First-principles data

Task: estimate the r²SCAN result for the Si–vacancy complex (Si_Zr–Va_O) in baddeleyite (ZrO2) (in its lowest form at each charge) (remark: the supercell may bias an open shell's anisotropy; not checked against measurements).
Answer: change in formation energy per unit tensile biaxial strain in the (001) plane for charge state -1 with the Fermi level at the valence band maximum -34 meV/% and formation energy change per unit tensile strain under [100] uniaxial stress, q = -1, EF at the valence band maximum -89 meV/%